Simulation summary

r2SCAN run on Cu5AuSn2 (space group Amm2), As replacing Sn (site 2 of 2), doped with 25% arsenic finished: lattice constant a = 4.291 Å, lattice constant b = 5.694 Å, mean distance from the doped site to its 12 nearest neighbours = 2.766 Å, change in volume per atom = -1.768 %
PBEsol run on FeB (space group Cmcm), Mn replacing Fe, 1/12 substitution finished: lattice constant a = 2.847 Å, lattice constant b = 7.399 Å, lattice constant c = 2.948 Å, mean distance from the doped site to its 7 nearest neighbours = 2.133 Å, change in volume per atom = 0.465 %
r2SCAN run on Hf3TiN4 (space group Cmmm), Zr substituting for Hf (site 2 of 2), 16.7% Zr finished: lattice constant a = 6.306 Å, lattice constant b = 8.925 Å, lattice constant c = 3.161 Å, mean distance from the doped site to its 6 nearest neighbours = 2.281 Å, change in volume per atom = 0.402 %
r2SCAN run on A15 Nb3Ir, Ag replacing Ir, 1/8 substitution finished: lattice constant a = 5.159 Å, mean distance from the doped site to its 12 nearest neighbours = 2.926 Å, change in volume per atom = 0.549 %
r2SCAN run on Al5Sb3Se3 (space group Pmm2), Si replacing Al (next to 3 Sb and 1 Se), doped with 10% silicon finished: lattice constant a = 4.212 Å, lattice constant b = 12.43 Å, lattice constant c = 5.961 Å, mean distance from the doped site to its 4 nearest neighbours = 2.571 Å, change in volume per atom = -0.189 %
r2SCAN run on Sc3Ir2Ga3 (space group P31m), Lu substituting for Sc, 1 in 9 finished: lattice constant a = 6.985 Å, lattice constant c = 3.409 Å, mean distance from the doped site to its 4 nearest neighbours = 2.791 Å, change in volume per atom = 1.213 %
PBEsol run on DyVO4 (space group I41/amd) finished: lattice constant a = 7.121 Å, lattice constant c = 6.229 Å, density = 5.835 g/cm³, mean distance to the nearest neighbour = 1.806 Å, mean distance from Dy to its 8 nearest neighbours = 2.354 Å [expt.: a = 7.143, c = 6.313 Å (zircon)]
r2SCAN run on CaGeO3 perovskite (space group Pnma), Cu substituting for Ca, 1 in 8 finished: lattice constant a = 5.283 Å, lattice constant b = 7.419 Å, lattice constant c = 5.238 Å, mean distance from the doped site to its 8 nearest neighbours = 2.482 Å, change in volume per atom = -0.879 %